## MoSi2 (space group P6222), C40 structure, in shear on (0001) along [-12-10], other stresses relaxed
RPBE results
remark: treated as a metal, though r2SCAN gives it a small gap
Cauchy shear stress τ under 24.5% shear deformation: 0.42 GPa

## Al3Ir (space group P63/mmc), free-standing 0.95 nm diameter [2-1-10] nanowire, 20 atoms per unit cell, composition Al15Ir5, T = 300 K, transport along the wire axis
PBEsol on rescaled r²SCAN geometries results
remark: not checked against measurements
ballistic conductance at E − EF = -0.2 eV: 3.59 G₀
ballistic conductance at E − EF = -0.1 eV: 4.16 G₀
ballistic conductance at E − EF = +0.1 eV: 3.04 G₀
ballistic conductance at E − EF = +0.2 eV: 2.97 G₀

## a 3-atom Pd cluster on β-Si3N4(10-10) with 4.5 NH2 and 4.5 NH per nm², unreacted with the surface
rev-vdW-DF2 results
remark: the same calculation in r2SCAN+rVV10 missed its lab check; may include a change of the surface itself; the flat form isn't level
E_upright/heaped − E_flat: -0.21 eV

## Ga-Zn-O in the amorphous phase (Ga:Zn at. ratio 2:1), Zn atom (bonded to 4 O; 3.73 Å from the defect) at interstitial H (charge -1; as H on metal; nearest metals Ga at 1.6 Å, Zn at 1.8 Å, Zn at 3.0 Å, Ga at 3.4 Å and Ga at 3.4 Å)
LAK on r²SCAN geometries results
remark: such values missed their lab check; a learned potential made the glass; usually not the lowest form at this charge
⁶⁷Zn quadrupole coupling constant (C_Q): 15.5 MHz

## supported Sb_2 cluster on a single layer of MoTe2, without surface reaction
PBEsol results
remark: the same calculation in r2SCAN+rVV10 missed its lab check
E_upright/heaped − E_flat: 0.05 eV

## Pca2_1 HfO2:(Y,Ge) with 12.5% Y and 6.25% Ge on the cation sublattice and 3.12% charge-compensating V_O on the O sublattice, zero stress, single Hf26Y4Ge2O62 SQS, single domain, axis 1 ∥ long axis, axis 3 ∥ P (fluorite reference)
LDA results
remark: not checked against measurements
piezoelectric coefficient e31: -0.73 C/m2
piezoelectric coefficient e32: -0.99 C/m2
piezoelectric coefficient e15: 0.10 C/m2
piezoelectric coefficient e24: 0.65 C/m2

## intermediate in the aqueous cleavage of the Si-B bond of SiH2(OH)-BH3⁻ (a cluster model of boron-doped silicon) by HF2⁻ with NH4⁺, 3 further explicit waters, etchant at 1 mol/L, its parts already together, direct path with no adduct; at this point: with the bond whole
B3LYP-D4/C-PCM results
Si–B distance to the leaving group: 2.259 Å

## W (space group Im-3m), solute Mo on the (110) surface, unreconstructed, with the step along [1-11], on the vicinal (5 4 -1) surface with terraces 11.6 Å wide, one Mo per 8.2 Å of step, with Mo attached to the step as an adatom
r²SCAN+rVV10 on rescaled PBEsol geometries results
atomic magnetic moment of molybdenum: 0.0 μB

## NbAl3 (space group I4/mmm), D022 structure, under a constant hydrostatic pressure of 8 GPa, in tension along [001], other stresses relaxed, stress and strain counted from the hydrostatic state
r2SCAN results
enthalpy per atom at 1% tensile strain relative to zero strain: 1.5 meV per atom
enthalpy per atom at 2.5% tensile strain relative to zero strain: 9.0 meV per atom
enthalpy per atom at 5% tensile strain relative to zero strain: 35.0 meV per atom
enthalpy per atom at 7.5% tensile strain relative to zero strain: 76.0 meV per atom
enthalpy per atom at 10% tensile strain relative to zero strain: 130.1 meV per atom
enthalpy per atom at 12.5% tensile strain relative to zero strain: 195.2 meV per atom

## interfacial Sc in the Cu(111)/Al2O3(0001) coincidence interface (alpha polymorph of Al2O3, Al-terminated), areal solute density 1/0.72 nm⁻², commensurate 13:4 surface cells, θ = 13.9°, ε(Al2O3) = -4.2%, -4.2%
RPBE results
remark: not checked against measurements; an idealized interface, with no sites tried inside the Al2O3; the cell's two interfaces act on each other across the thin layer
segregation energy at the most stable site, relative to a substitutional site in bulk Cu (negative = favorable segregation): -2.67 eV

## extra Ga atom in densified amorphous SiO2, +1 charge state, average over supercells
r2SCAN results
remark: not checked against measurements; the glass is a bond-switching model
ΔE‡ for 10 Å migration from the lowest-energy site: 1.63 eV

## the reaction SiH3CH3* → SiH2CH3* + H* on Si-terminated NiSi2(111) precovered with 1.7 PF3 per nm², 1.15 nm² cell
harmonic transition-state theory on optB88-vdW//rev-vdW-DF2 results
remark: the same calculation in rev-vdW-DF2 missed its lab check on clean surfaces' barriers; an adsorbed state may be short-lived
lg(k_rev/s⁻¹) at 300 °C, site-normalised, unit coverages: -1.7